At the r2SCAN+rVV10//rev-vdW-DF2 level, NH₂ adsorbed on the θ-phase CuAl₂ (101) surface, Al/Cu-terminated (slab area 1.41 × 10⁻¹⁴ cm² per cell) (remark: not checked against measurements; the surface itself rearranges) shows a mean formation energy per adsorbate (2.8 per nm², against NH3(g) and H2(g)) of -1.00 eV, a mean formation energy per adsorbate (4.3 per nm², against NH3(g) and H2(g)) of -0.98 eV, a mean formation energy per adsorbate (5.7 per nm², against NH3(g) and H2(g)) of -0.92 eV, a mean formation energy per adsorbate (8.5 per nm², against NH3(g) and H2(g)) of -0.78 eV and a mean formation energy per adsorbate (9.9 per nm², against NH3(g) and H2(g)) of -0.74 eV.
At the optB88-vdW//rev-vdW-DF2 level, an adlayer of acac on Al/Cu-terminated η2-CuAl(001) (axes b < c < a) (1.23 nm² cell, acac: acetylacetonate) (remark: not checked against measurements) shows a mean formation energy per adsorbate (0.8 per nm², against CH4(g), H2O(g) and H2(g)) of 2.60 eV, a mean formation energy per adsorbate (1.6 per nm², against CH4(g), H2O(g) and H2(g)) of 2.58 eV, a mean formation energy per adsorbate (2.4 per nm², against CH4(g), H2O(g) and H2(g)) of 2.56 eV, a mean formation energy per adsorbate (3.2 per nm², against CH4(g), H2O(g) and H2(g)) of 2.71 eV and a mean formation energy per adsorbate (4.1 per nm², against CH4(g), H2O(g) and H2(g)) of 3.08 eV.
According to optB88-vdW//rev-vdW-DF2, Al/Ru-terminated RuAl(110) with an adlayer of N atoms (slab area 1.01 × 10⁻¹⁴ cm² per cell) (remark: not checked against measurements) has a mean formation energy per adsorbate (1.0 per nm², against N2(g)) of -0.86 eV, a mean formation energy per adsorbate (3.9 per nm², against N2(g)) of -0.77 eV, a mean formation energy per adsorbate (5.9 per nm², against N2(g)) of -0.56 eV and a mean formation energy per adsorbate (7.9 per nm², against N2(g)) of -0.42 eV.
According to r2SCAN+rVV10//rev-vdW-DF2, an adlayer of HfCp on Hf/N-terminated HfN(100) (1.54 nm² cell) (remark: not checked against measurements) has a mean formation energy per adsorbate (0.6 per nm², against Hf(s), CH4(g) and H2(g)) of 5.59 eV.
At the RPBE//rev-vdW-DF2 level, the NH₂ adlayer on the Al-terminated NiAl(100) surface (slab area 1.0 × 10⁻¹⁴ cm² per cell) (remark: not checked against measurements) shows a mean formation energy per adsorbate (1.0 per nm², against NH3(g) and H2(g)) of -1.36 eV, a mean formation energy per adsorbate (4.0 per nm², against NH3(g) and H2(g)) of -1.14 eV, a mean formation energy per adsorbate (6.0 per nm², against NH3(g) and H2(g)) of -0.98 eV, a mean formation energy per adsorbate (8.0 per nm², against NH3(g) and H2(g)) of -0.84 eV, a mean formation energy per adsorbate (10.0 per nm², against NH3(g) and H2(g)) of -0.68 eV and a mean formation energy per adsorbate (12.1 per nm², against NH3(g) and H2(g)) of -0.54 eV.
According to rev-vdW-DF2, the CH₃O adlayer on the Al-terminated Ni₂Al₃(10-11) surface (slab area 1.21 × 10⁻¹⁴ cm² per cell) (remark: not checked against measurements) has a mean formation energy per adsorbate (0.8 per nm², against CH4(g), H2O(g) and H2(g)) of -0.81 eV, a mean formation energy per adsorbate (2.5 per nm², against CH4(g), H2O(g) and H2(g)) of -0.70 eV, a mean formation energy per adsorbate (4.1 per nm², against CH4(g), H2O(g) and H2(g)) of -0.63 eV and a mean formation energy per adsorbate (5.8 per nm², against CH4(g), H2O(g) and H2(g)) of -0.56 eV.
According to RPBE//rev-vdW-DF2, an adlayer of atomic Ni on Ni/Si-terminated NiSi(010) (axes b < a < c) (slab area 1.16 × 10⁻¹⁴ cm² per cell) (remark: not checked against measurements; the surface itself rearranges; at best metastable in rev-vdW-DF2; may be far too high, as forms that rebuild the surface were set aside) has a mean formation energy per adsorbate (23.4 per nm², against Ni(s)) of 0.01 eV.
According to r2SCAN+rVV10//rev-vdW-DF2, a C₂H₅ adlayer on Al-terminated tetragonal D0₂₃ ZrAl₃(110) (slab area 1.47 × 10⁻¹⁴ cm² per cell) (remark: not checked against measurements; the surface itself rearranges; at best metastable in rev-vdW-DF2; may be far too high, as forms that rebuild the surface were set aside) has a mean formation energy per adsorbate (8.8 per nm², against CH4(g) and H2(g)) of 1.73 eV and a mean formation energy per adsorbate (10.2 per nm², against CH4(g) and H2(g)) of 2.00 eV.
According to r2SCAN+rVV10//rev-vdW-DF2, an adlayer of TiCp on Si/Ti-terminated C54-TiSi2(131) (axes a < b < c) (slab area 1.84 × 10⁻¹⁴ cm² per cell) (remark: not checked against measurements) has a mean formation energy per adsorbate (0.5 per nm², against Ti(s), CH4(g) and H2(g)) of 3.89 eV, a mean formation energy per adsorbate (1.1 per nm², against Ti(s), CH4(g) and H2(g)) of 3.90 eV, a mean formation energy per adsorbate (1.6 per nm², against Ti(s), CH4(g) and H2(g)) of 3.89 eV and a mean formation energy per adsorbate (2.2 per nm², against Ti(s), CH4(g) and H2(g)) of 3.89 eV.
According to optB88-vdW//rev-vdW-DF2, layer of F adatoms on the (100) surface of Rh (slab area 1.16 × 10⁻¹⁴ cm² per cell) (remark: lies above a mixture of thinner and denser layers in rev-vdW-DF2) has a mean formation energy per adsorbate (16.3 per nm², against F2(g)) of -2.24 eV.